Q: What does derived from r²SCAN and from the RPA on the volume (on r²SCAN's orbitals) give for Zn2TeS (I-42d)?
A: The relative shrinkage in the random-phase approximation (RPA) is -0.2 %.

Task: estimate the DFT (r2SCAN) result for Zn4MnS5 (P3m1).
Answer: crystal density 3.97 g/cm3, E_compound − E_competing phases 9 meV/atom and crystal binding energy relative to isolated atoms 3.39 eV per atom

Experimentally, CuAlO2 (rhombohedral, R-3m) has a density of 5.104 g/cm³ (X-ray).
Q: What does derived from the RPA on the volume (on r²SCAN's orbitals) give for 2H delafossite copper aluminum dioxide?
A: The mass density ρ within the random phase approximation (RPA) is 5.029 g/cm3.

Q: What does DFT (r2SCAN) give for Ti4N (C2/m)?
A: The volume per atom is 14 Å³ per atom.